Calculated properties

| formula | symmetry | case | theory | remark | result |
|---|---|---|---|---|---|
| tetragonal C5 Si4 Ti1 | I-4m2 | - | PBE0 | - | calculated minimum direct energy gap 2.570 eV |
| monoclinic ordered Hf0.25Ti0.75O2 | Cm | -0.5% isotropic strain within the (100) plane | PW91 | - | strain energy per atom 0.513 meV per atom; mean in-plane stress σ∥ (positive = tensile) -1.294 GPa |
| orthorhombic Si8 Ti3 W1 | Amm2 | keeping the Ti3WAl8 lattice | DFT (r2SCAN) | - | DOS near EF (about ±0.4 eV) 0.630 states/eV per atom |
| orthorhombic Pb1 S1 Se1 Sn1 | Amm2 | - | r²SCAN+rVV10 | doubtful | effective mass of electrons 0.22 mₑ |